At the HSE level, a substitutional N dopant adjacent to O at an interstitial site (N_Ge–O_i) in diamond-cubic Ge (Fd-3m, cubic) (at the measured lattice, charge 0, spin 1/2, about C1 symmetry, nucleus: Ge with 4 Ge at 2.45 Å, 4.03 Å from the atom with the most spin, the higher in isotropic coupling's size of 2 such) (remark: the isotropic part lacks core polarization) shows an isotropic ⁷³Ge hyperfine coupling a of -15.3 MHz and an axial ⁷³Ge hyperfine coupling b (A∥ = a + 2b) of -1.90 MHz.